Calculated properties

Crystal, Symmetry, Theory, D(E_F) [per eV per atom]
tetragonal NbFeNi2, I4/mmm, r²SCAN, 0.61
La2Mn2C3, C2/m, r²SCAN, 0.44
Ca3MgAl, Cmcm, r²SCAN, 0.66
monoclinic Ca3Mg7Au4, C2/m, r²SCAN, 0.45
orthorhombic Sc3Hf4Zr, Pmm2, r²SCAN, 0.86
rhombohedral YSc3Fe8, R3m, r²SCAN, 0.85
tetragonal MoFeRh6, P4/mmm, r²SCAN, 0.65
hexagonal BaSrPt8B2, P6/mmm, r²SCAN, 0.42
Rh4Pt4Sb, I4/mmm, r²SCAN, 0.96
orthorhombic Sr3Zn8In3, Immm, r²SCAN, 0.40
triclinic Sr3Ca5Mn8O21, P1, r²SCAN+U, 0.099
rhombohedral NbCo3, R-3m, r²SCAN, 0.69